| Formula | Space group | System | Theory | μ(Ca) at the transition state [μ_B] | Relaxation volume at the saddle point [Å^3] | Minimum Ca-Ta distance at the transition state [angstrom] | Minimum Ca-Al distance at the transition state [angstrom] |
|---|---|---|---|---|---|---|---|
| Ta2AlC | P63/mmc | calcium diffusing by the vacancy mechanism, starting from Ca_Al + V_Al, lowest-energy pair with Ca moved to the Ta site | r2SCAN meta-GGA | 0 | 12.4 | 2.88 | 3.01 |